r²SCAN run on intermetallic CaAuSn [#44] finished: formation enthalpy = -0.8 eV/atom
r²SCAN run on LiAsF₆·H₂O [#74] finished: formation enthalpy = -2.2 eV/atom
r2SCAN+U run on cesium potassium plutonium oxide Cs₂KPuO₅ [#71] finished: formation enthalpy = -2.2 eV/atom
r²SCAN run on rubidium plutonium oxide RbPu₄O₁₂ [#12] finished: formation enthalpy = -2.6 eV/atom
r²SCAN run on GeRhSc₂Si [#12] finished: formation enthalpy = -1.1 eV/atom
r²SCAN run on molybdenum iron gallium nitride Mo₂FeGaN [#123] finished: formation enthalpy = -0.2 eV/atom
r²SCAN run on intermetallic La₂Co₃Al₉ [#15] finished: formation enthalpy = -0.4 eV/atom
r²SCAN run on Cu₂Se₃Si [#44] finished: formation enthalpy = -0.3 eV/atom